DFT results

DFT (LDA) run on MnP-type nickel germanide, (100) face, 10.6 Å thin film (remark: doubtful: it includes the strain energy of another functional's geometry) finished: surface energy σ = 2.2 J/m²
PET-OMAD-S+D3(BJ) (machine-learned potential) run on InGaSb2 (space group P3m1), (11-20) face, 9.1 Å thin film finished: surface energy σ = 0.6 J/m²
optB88-vdW run on marcasite iron ditelluride, (001) face, 9.6 Å thin film (remark: doubtful: it includes the strain energy of another functional's geometry) finished: surface energy σ = 1.1 J/m²
r2SCAN+D3(BJ) run on zinc-blende boron antimonide, (110) face, 3.7 Å thin film finished: surface energy σ = 1.2 J/m²
DFT (LDA) run on Ca2Au2Pb (space group P4/mbm), (100) surface, 11.7 Å film finished: surface energy σ = 1.0 J/m²
SevenNet-0 (machine-learned potential) run on Ni2AuSn (space group Fm-3m), (110) face, 4.3 Å thin film finished: surface energy σ = 1.0 J/m²
EAM (force field) run on dhcp aluminum, (0001) face, 6.9 Å thin film finished: surface energy σ = 0.9 J/m²; vs measured: Al (Fm-3m): mean surface energy 0.98 J/m² (crystal-vapor)
DFT-PBEsol run on HfTi2N3 (space group I4/mmm), (110) face, 6.5 Å thin film finished: surface energy σ = 1.5 J/m²
DFT-PBEsol run on vacancy-ordered double perovskite cesium hexachlorotungstate(IV) (space group Fm-3m), (110) face, 14.3 Å thin film finished: surface energy σ = 0.1 J/m²
DFT-PBE run on delafossite silver aluminum oxide (space group R-3m), (11-20) face, 4.4 Å thin film finished: surface energy σ = 1.2 J/m²
DFT-PBE run on M'-type lutetium tantalate, (010) face, 10.8 Å thin film (remark: doubtful: it includes the strain energy of another functional's geometry) finished: surface energy σ = 0.6 J/m²
PET-MAD-S 1.6 (machine-learned potential) run on gamma-TiCu, (100) face, 7.8 Å thin film finished: surface energy σ = 2.3 J/m²
MACE-MPA-0 (machine-learned potential) run on In2PSb (space group R3m), (11-20) surface, 6.6 Å film finished: surface energy σ = 0.4 J/m²
DFT-PBEsol run on HfZr2N3 (space group P-3m1), (10-10) face, 8.3 Å thin film finished: surface energy σ = 2.8 J/m²
SevenNet-l3i5 (machine-learned potential) run on zinc-blende gallium(III) arsenide, (110) face, 12.2 Å thin film finished: surface energy σ = 0.5 J/m²; vs measured: surface energy 0.73 J/m² (single crystal, (110) face, indentation bend fracture)
MACE-MPA-0 (machine-learned potential) run on hexagonal Gd2O3 (space group P-3m1), (0001) surface, 17.5 Å film finished: surface energy σ = 0.8 J/m²
DFT-PBEsol run on AlPO4 (space group I-4), (100) surface, 5.1 Å film finished: surface energy σ = 0.6 J/m²
PET-OMat-S (machine-learned potential) run on HfZrO4 (HZO) (space group Cmmm), (010) face, 13.8 Å thin film finished: surface energy σ = 0.9 J/m²
optB86b-vdW run on RuPdSi2 (space group P21), (001) face, 14.2 Å thin film (remark: doubtful: it includes the strain energy of another functional's geometry) finished: surface energy σ = 2.0 J/m²
DFT-r2SCAN run on ScNbO4 (scandium niobate) (space group I41/a), (001) face, 10.6 Å thin film (remark: doubtful: it includes the strain energy of another functional's geometry) finished: surface energy σ = 0.9 J/m²
DFT-PBEsol run on Cs2TeI6 (space group Fm-3m), (111) surface, 20.1 Å film finished: surface energy σ = 0.1 J/m²
DFT (LDA) run on bcc molybdenum, (110) face, 13.4 Å thin film finished: surface energy σ = 3.4 J/m²; vs measured: Mo (Im-3m): mean surface energy 1.96 J/m² (at melting point)
DFT-r2SCAN run on Cd3HgZnTe5 (space group Cm), (010) face, 6.8 Å thin film (remark: doubtful: it includes the strain energy of another functional's geometry) finished: surface energy σ = 0.3 J/m²
MACE-MPA-0 (machine-learned potential) run on 1H-CaAlSi (space group P-6m2), (11-20) surface, 12.6 Å film finished: surface energy σ = 1.0 J/m²